Simulation summary

Formula & Space group & Method & Volume [Å³ per atom] \\
\hline
Ta2PtAl3 & R-3m & PET-MAD-S 1.6 (machine-learned potential) & 15.4 \\